Simulation summary

[r²SCAN] (1 2 1)-oriented PdCd15Te15 surface (Pmn21): specific surface energy = 0.35 J/m²